DFT results

1. monoclinic ordered Mn$_{2}$Ga$_{0.5}$Al$_{2.5}$ (No. 12): BLYP density of states within about 0.2 eV of the Fermi level 0.589 states/eV per atom, spin polarisation near the Fermi level -25.86 %, largest spin moment on one atom 2.303 μB
2. Ta4GaAlC2 (P-6m2), (11-20) surface, 7.7 Å film: r2SCAN meta-GGA density of states within about 0.2 eV of the Fermi level 0.555 states/eV per atom
3. tetragonal intermetallic TiV(001) surface (No. 129), 12.9 Å slab: HISS density of states within about 0.2 eV of the Fermi level 0.992 states/eV per atom
4. monoclinic intermetallic FePt$_{3}$Ga(010) surface (No. 15), 14.5 Å slab: r2SCAN meta-GGA density of states within about 0.2 eV of the Fermi level 0.582 states/eV per atom, spin polarisation near the Fermi level -42.84 %, largest spin moment on one atom 3.448 μB
5. Fe$_{3}$SnGe (iron tin germanide), (10$\bar{1}$1)-oriented film, ~8 Å thick, indexed on the ordered crystal's axes: r2SCAN meta-GGA density of states within about 0.2 eV of the Fermi level 0.675 states/eV per atom, spin polarisation near the Fermi level -29.34 %, largest spin moment on one atom 2.662 μB
6. Ta2Mo9 (P-1), (100) surface, 15.5 Å film: r2SCAN+SOC density of states within about 0.2 eV of the Fermi level 0.710 states/eV per atom
7. trigonal InGaNAs (No. 156): GGA-PBEsol density of states within about 0.2 eV of the Fermi level 0.110 states/eV per atom
8. hexagonal intermetallic UPdSn(10$\bar{1}$0) surface (No. 194), 17.0 Å slab: r2SCAN meta-GGA density of states within about 0.2 eV of the Fermi level 0.779 states/eV per atom, spin polarisation near the Fermi level 43.70 %, largest spin moment on one atom 2.499 μB